DFT results

When gaseous AsF3 (name: arsenic trifluoride) is calculated with r2SCAN-D4//ωB97X-D3(BJ) (remark: not checked against measurements), the adiabatic ionization energy is 12.12 eV, the adiabatic electron affinity is 0.71 eV and the anion vertical detachment energy is 2.83 eV. When a free-standing 0.77 nm diameter [110] nanowire of TaP (space group I41md) (14 atoms per repeat, as Ta7P7) is calculated with RPBE on rescaled r2SCAN geometries (remark: this method missed its lab check on elements' work functions; partly reconstructed from the ideal cut), the work function is 4.31 eV. We ran r2SCAN+rVV10 on HCl adsorbate on a clean In₀.₅Ga₀.₅As(110) substrate (intact molecule, surface coverage 0.69 nm^-2) (remark: the alloy is an ordered stand-in; at best metastable, as a reacted form is lower in r2SCAN+rVV10) and found that its net Bader charge on the adsorbate is -0.10 e and its vacuum level shift on adsorption is 0.03 eV. When an O atom (neighbours Ga at 1.77 Å (which has 4 O), Ga at 1.85 Å (4 O), Zn at 2.01 Å (4 O); 3.07 Å from the defect) at an O vacancy holding one H (charge +1; as H on metal; the missing O was bonded to 2 Ga and 1 Zn; nearest metals Ga at 1.8 Å, Zn at 1.8 Å, Ga at 2.9 Å, Zn at 3.8 Å and Ga at 3.9 Å) in amorphous InGaZnO4 is calculated with LAK on r2SCAN geometries (remark: such values missed their lab check; a learned potential made the glass), the quadrupole coupling C_Q of ¹⁷O is 4.69 MHz and the field-gradient asymmetry η is 0.35.